DFT results

With r²SCAN, we obtain for Re at the Σ5 (210)[001] symmetric tilt grain boundary in bcc Mo (one solute atom per 0.89 nm²) (remark: only its sign was checked against measurements) a Rice-Wang change in the work of separation per solute atom (negative if embrittling) (solute at its most stable site on either fracture surface) of 0.19 eV and a change in the work of separation per area (solute at its most stable site on either fracture surface) of 0.03 J/m². Calculations on an isolated pair of neutral Se and Rb atoms (lowest electronic state found, relative to the separate atoms) with scalar-relativistic PBE0 (remark: not checked against measurements) yield an interaction energy (0.3 Å apart) of 8075.4 eV, an interaction energy (0.35 Å apart) of 5455.9 eV, an interaction energy (0.4 Å apart) of 3793.6 eV, an interaction energy (0.45 Å apart) of 2708.4 eV, an interaction energy (0.5 Å apart) of 2003.8 eV and an interaction energy (0.6 Å apart) of 1114.2 eV. Calculations on D019 Al3Y (P63/mmc) ((0001) top surface, current along [11-20], single crystal with fully diffuse surfaces) with r2SCAN + a Boltzmann size-effect model (remark: not checked against measurements; its bulk resistivity comes from a calculation that missed its lab check) yield a square-wire resistivity at 295 K (5 nm wide) of 75.3 μΩ cm, a square-wire resistivity at 295 K (10 nm wide) of 48.6 μΩ cm and a square-wire resistivity at 295 K (20 nm wide) of 35.1 μΩ cm. Calculations on the splitting of AlH(SiH3)⁺ in vacuum into neutral AlH and the SiH3 cation with ωB97M-V//ωB97X-D3(BJ) (remark: not checked against measurements) yield a dissociation energy at 0 K of 2.89 eV. Calculations on the Si-vacancy pair (Si_Ga–V_O) in monoclinic IGZO (InGaZnO4) (P2/m) (with its cations ordered, on the O site with 1 Ga + 3 In neighbours at a mean 2.15 Å, net spin 1 μB at charge +2 and 0 μB at charge +1, in a metastable form at charge +1) with r²SCAN (remark: one charge is never the lowest (negative U); the pair isn't bound at some charges; from an extrapolated curve; such values missed their lab check) yield a relaxation energy (charge +1, from the geometry of charge +2) of 0.50 eV and a Huang Rhys factor (charge +1, from the geometry of charge +2) of 18. Calculations on gaseous GaMe(NMe3) (name: methyl(trimethylamine)gallium) with ωB97M-V//ωB97X-D3(BJ) yield a ground-state spin multiplicity of 1. Calculations on Ir(acac)(CO)2 adsorbed on Ir(111) (acac: acetylacetonate) with detailed balance with unit sticking on r2SCAN+rVV10//rev-vdW-DF2 (remark: the same calculation in rev-vdW-DF2 missed its lab check on binding energies) yield a log10 of the desorption rate constant in s⁻¹ (200 °C) of -19.0, a log10 of the desorption rate constant in s⁻¹ (300 °C) of -12.5 and a log10 of the desorption rate constant in s⁻¹ (400 °C) of -7.9. With transition-state theory on optB88-vdW//r2SCAN+rVV10, we obtain for the reaction Ru(tmm)(CO)3 → Ru(tmm)(CO)2* + CO (Ru(tmm)(CO)3 = tricarbonyl(trimethylenemethane)ruthenium) on amorphous Si3N4 bearing 4.3 fluorine atoms and 4.3 NH groups per square nanometer (1.16 nm² cell, gas at 10 Pa) (remark: r2SCAN+rVV10 missed its lab check on sticking probabilities; its edge-sharing tetrahedra may be unusually reactive; one patch of a glass that a learned potential made; the slab has a lower form; with estimated vibrations) a Arrhenius activation energy of the reaction from the adsorbed state (250 °C) of 1.80 eV, a log10 of the rate constant of the reaction from the adsorbed state in s⁻¹ (250 °C) of -4.1, a log10 of the reverse rate constant in s⁻¹ (250 °C) of 8.1 and a log10 of the reaction probability per collision (250 °C) of -14.4. Calculations on the reaction [C4H9O3P]H* + Hf(NMe2)4 → [C4H9O3P]Hf(NMe2)3* + HNMe2 (Hf(NMe2)4 = tetrakis(dimethylamido)hafnium) at a full inhibitor layer of butylphosphonic acid (bound by BuPO3H2 → PC4H10O3* + H*; 3.8 per nm²), less one molecule per cell, on bare C54-TiSi2(001) (1.57 nm² cell, gas at 10 Pa) with transition-state theory on rev-vdW-DF2//r2SCAN+rVV10 (remark: not checked against measurements; from a constrained structure, not a true saddle; the slab has a lower form; the true top may be higher; with estimated vibrations) yield a Arrhenius activation energy of the reaction from the adsorbed state (250 °C) of 0.39 eV, a log10 of the rate constant of the reaction from the adsorbed state in s⁻¹ (250 °C) of 4.4 and a log10 of the reaction probability per collision (250 °C) of -9.0. With B2GP-PLYP-D3(BJ)//ωB97X-D3(BJ), we obtain for the gas-phase dissociative ionization e⁻ + CH3CHFCH3 → CH3CHFCH2⁺ (rearranged) + H + 2 e⁻ (parent molecule: 2-fluoropropane) (remark: this method's mean absolute error is over its lab check's limit) a thermochemical threshold energy at 0 K of 11.13 eV. Calculations on a surface O atom (bonded to 3 Ga; 1.9 Å below the surface's top heavy atom; one of 4 alike) of hydroxylated β-Ga2O3(010) (5.8 terminal OH/nm², 5.8 bridging OH/nm²) with PBEsol ΔSCF on r2SCAN+rVV10 geometries (remark: its lab check passed, but had no case like this) yield a core-level O 1s binding energy (from the vacuum level, calibrated to one measured line) of 535.73 eV and a core-level O 1s binding-energy shift (relative to the substrate's own line) of -0.04 eV. With transition-state theory on ωB97M-V//r2SCAN+rVV10, we obtain for 1-hexene adsorbed on a-SiO2 with a surface OH coverage of 4.1 per nm² (1.45 nm² cell, gas at 10 Pa) (remark: not checked against measurements; one patch of a glass that a learned potential made; the slab has a lower form) a log10 of the equilibrium fractional coverage by the intact molecule, ignoring reactions (250 °C) of -5.8. Calculations on polar orthorhombic ZrO2 (space group 29) with cation-site Al at 6.25% and compensating O vacancies on 1.56% of the O sublattice ((111) film at +1% biaxial strain, one quasi-random Zr30Al2O63 cell, lowest unconstrained path found for polarization reversal in 32 formula units) with r2SCAN+rVV10 yield a volume per cation site (at the transition state) of 34.07 Å³ and a calculated band gap (at the transition state) of 4.0 eV. With DFT-LDA, we obtain for polar orthorhombic Hf0.5Zr0.5O2 (space group 29) with cation-site Ca at 3.12% and compensating O vacancies on 1.56% of the O sublattice ((111) film at -2% biaxial strain, one quasi-random Zr16Hf15CaO63 cell, single domain, axis 1 the long one and 3 along the polarization as counted from fluorite) (remark: not checked against measurements) a piezoelectric constant d33,f of a clamped film (along its normal) of -3.43 pm/V. With RPBE//r2SCAN+rVV10, we obtain for the removal of one surface atom as Ni(g) on H-covered Ni(110) at a coverage of 23.6 H atoms/nm², starting from the clean surface (0.68 nm² cell) (remark: not checked against measurements; an upper bound; its electronic state is in doubt) a removal energy (at the easiest site found, with any ligands taken from the surface) of 4.44 eV. Calculations on ruthenium interstitial in amorphous Hf2Si2O5N2 (charge +2, Fermi level at mid-gap, mean over cells' lowest sites) with r²SCAN (remark: not checked against measurements; a learned potential made the glass) yield a solution energy (against bulk Ru) of 3.10 eV and a solution energy (against a free Ru atom) of -3.17 eV.